First-principles data

Formula & Space group & System & Method & Calculated lowest direct bandgap [eV] & lab value \\
\hline
ZnSe & Pmmn & (100) surface, 4.0 Å film & HSE06 & 3.501 & bulk ZnSe (zincblende, F-43m): band gap 2.7 eV (298 K) \\